Crystal & Symmetry & Case & Functional & Remark & Isotropic ¹⁷⁷Hf hyperfine coupling a [MHz] & Axial ¹⁷⁷Hf hyperfine coupling b (A∥ = a + 2b) [MHz] \\
\hline
polar orthorhombic HfO₂ & Pca2₁ & O vacancy defect adjacent to Al at the Hf position, charge +2, spin 1/2, on the O site with 4 Hf at a mean 2.18 Å, about C1 symmetry, nucleus: Hf with 7 O at 2.05 to 2.28 Å, 3.7 Å from the atom with the most spin & HSE06 hybrid DFT & the electron may be partly the host's own; the isotropic part lacks core polarization & -6.36 & 0.24 \\